Simulation summary

AlCl4 adsorbed on Al/Ir-terminated IrAl(110) by RPBE//rev-vdW-DF2 (remark: the same calculation in rev-vdW-DF2 missed its lab check) => formation energy relative to Al(s), HCl(g) and H2(g) -4.08 eV